Simulation summary

A Br atom (bonded to O of the surface) of reacted Br2 (split into Br (on Hf) and Br (on O)) on bare monoclinic HfO2(-111) (coverage 0.76 per nm²) was studied in r2SCAN on r2SCAN+rVV10 geometries (remark: other products may be lower), where its Bader charge of Br (ground state) equals 0.29 e.
Br at an interstitial site (Br(i)) in tetragonal TiAlN2 (I4_1/amd) (another low-energy site, Br kicks out an N and takes its site, Br next to 3 Al, 3 Ti and 11 N, host N displaced off lattice sites, 0.10 Å from the nearest ideal N site) was studied in r2SCAN meta-GGA, where its Bader charge of Br equals -0.94 e and its Bader volume of Br equals 17.5 Å³.